{"compound": "P42/nmc ZrO₂ containing 3.12 cation% Ca, compensating O vacancies on 1.56% and further uncompensated O vacancies on 3.12% of the O sites", "system": "stress-free, one quasi-random Zr31CaO61 cell", "method": "PBEsol", "remark": "not checked against measurements", "average high-frequency dielectric constant ε∞": 6.10}
{"compound": "tetragonal (P42/nmc) HfO2 with Ba on 3.12% of the cation sites and compensating vacancies on 1.56% of the O sites", "system": "clamped to the polar phase's (001) plane at 0% biaxial strain, in its own lowest orientation, one quasi-random Hf31BaO63 cell", "method": "r2SCAN", "remark": "not checked against measurements; the tetragonal cell is distorted, and is tetragonal only on average", "average high-frequency dielectric constant ε∞": 4.68}
{"compound": "monoclinic (P21/c) ZrO2 with C on 6.25% of the cation sites", "system": "stress-free, one quasi-random Zr30C2O64 cell", "method": "HSE06", "remark": "not checked against measurements", "average high-frequency dielectric constant ε∞": 4.36}
{"compound": "tetragonal (P42/nmc) ZrO2 with Te on 3.12% of the cation sites", "system": "stress-free, one quasi-random Zr31TeO64 cell", "method": "r²SCAN+rVV10", "remark": "not checked against measurements", "average high-frequency dielectric constant ε∞": 5.18}
{"compound": "Pca2₁ Hf₀.₅Zr₀.₅O₂ with 18.8% Cr on cation sites, compensated by vacancies on 4.69% of O sites", "system": "stress-free, one quasi-random Hf13Zr13Cr6O61 cell", "method": "PBEsol", "remark": "not checked against measurements", "average high-frequency dielectric constant ε∞": 5.65}
{"compound": "Ce-doped m-Hf₀.₂₅Zr₀.₇₅O₂ (P21/c), 3.12 cat% Ce", "system": "stress-free, one quasi-random Zr24Hf7CeO64 cell", "method": "LDA", "remark": "not checked against measurements", "average high-frequency dielectric constant ε∞": 5.30}
{"compound": "m-phase HfO₂ (P21/c), W dopant at 6.25% of cation sites, compensating cation vacancies at 3.12% of cation sites", "system": "stress-free, one quasi-random Hf29W2O64 cell", "method": "LDA", "remark": "not checked against measurements", "average high-frequency dielectric constant ε∞": 5.13}
{"compound": "polar orthorhombic (Pca21) Hf0.5Zr0.5O2 with Se on 3.12% of the anion sites", "system": "stress-free, one quasi-random Hf16Zr16O62Se2 cell", "method": "r2SCAN", "remark": "not checked against measurements", "average high-frequency dielectric constant ε∞": 5.18}
{"compound": "gallium and niobium co-doped ZrO₂, monoclinic P21/c polymorph, 12.5% and 12.5% of cation sites respectively", "system": "stress-free, one quasi-random Zr24Ga4Nb4O64 cell", "method": "HSE06", "remark": "not checked against measurements", "average high-frequency dielectric constant ε∞": 4.60}
{"compound": "polar orthorhombic ZrO₂ whose cation sites are 6.25% Gd and 3.12% Si, with 1.56% of the O sites vacant to compensate", "system": "stress-free, one quasi-random Zr29Gd2SiO63 cell", "method": "r2SCAN", "remark": "not checked against measurements", "average high-frequency dielectric constant ε∞": 4.90}
{"compound": "P21/c Hf₀.₅Zr₀.₅O₂ with 18.8% of the cations replaced by In, charge-balanced by O vacancies at 4.69% site concentration", "system": "stress-free, one quasi-random Hf13Zr13In6O61 cell", "method": "r²SCAN+rVV10", "remark": "not checked against measurements", "average high-frequency dielectric constant ε∞": 4.56}
{"compound": "Si/Ce co-doped tetragonal HfO₂ (P42/nmc) with 6.25% Si and 6.25% Ce on the cation sites", "system": "stress-free, one quasi-random Hf28Si2Ce2O64 cell", "method": "r2SCAN", "remark": "not checked against measurements; the tetragonal cell is distorted, and is tetragonal only on average; the cell is held, and may deform if free", "average high-frequency dielectric constant ε∞": 4.75}